First-principles data

Ni6Fe5Mn (P4/mmm, #123), (001) biaxial strain, ε = -1% | GGA-PBEsol | DOS within ~0.4 eV of E_F: 0.949 states/eV per atom | spin polarization near E_F: -5.48 % | largest on-site spin moment: 2.495 μ_B | strain energy: 2.348 meV atom⁻¹ | mean biaxial stress (tension positive): -3.441 GPa
V2Ti4MoN7 (R3m, #160) | GGA-PBE | DOS within ~0.4 eV of E_F: 0.545 states/eV per atom
Bi2Te (P-3m1, #164) | LDA (remark: doubtful) | DOS within ~0.4 eV of E_F: 0.503 states/eV per atom
Mo2W5N7 (P-6m2, #187) | r2SCAN+rVV10 | DOS within ~0.4 eV of E_F: 0.505 states/eV per atom
TaNb2C3 (C2/m), C2/m order with 44% unlike pairs | GGA-PBEsol | DOS within ~0.4 eV of E_F: 0.435 states/eV per atom
Sn2Zr2SSe7 (Cm, #8), -4.5% biaxial (100) strain at constant perpendicular cell length | PBE+D3(BJ) | DOS within ~0.4 eV of E_F: 0.220 states/eV per atom | strain energy: 42.51 meV atom⁻¹ | mean biaxial stress (tension positive): -6.559 GPa
VMo3Se4Te4 (Cm, #8), uniaxially strained by +1% along [100] | r2SCAN+rVV10 | DOS within ~0.4 eV of E_F: 0.456 states/eV per atom | strain energy: 0.189 meV atom⁻¹ | σ (uniaxial, tension positive): 0.350 GPa
V3HfO8 (Pmmm, #47), (001) biaxial strain, ε = +4.5% | GGA-PBEsol (remark: doubtful) | DOS within ~0.4 eV of E_F: 0.585 states/eV per atom | spin polarization near E_F: 98.29 % | strain energy: 66.45 meV atom⁻¹